First-principles data

## SrSnN2 [P4/nmm], Nb substituting for Sn, 1 in 8
DFT-PBE results
remark: doubtful: the moment doesn't fit the electron count, so bands are partly filled on this k-mesh
net spin magnetisation per cell: 0.704 Bohr magnetons
largest on-site spin moment: 0.269 Bohr magnetons

## AlBN2 [No. 156], Zn-for-Al substitution (Zn_Al), sublattice concentration 1/9
DFT-PBEsol results
remark: doubtful: the moment doesn't fit the electron count, so bands are partly filled on this k-mesh
net spin magnetisation per cell: 0.776 Bohr magnetons
largest on-site spin moment: 0.103 Bohr magnetons